PBEsol+SOC gives the (1 0 0) surface of tetragonal BaWFeP$_{2}$ in I-4m2, tetragonal (3.8 Å thick film) a surface energy γ of 1.45 J/m2.
GGA-PBEsol gives the (11-20) surface of hexagonal BaPdAs in P-6m2, hexagonal (6.5 Å thick film) a surface energy γ of 0.91 J/m2.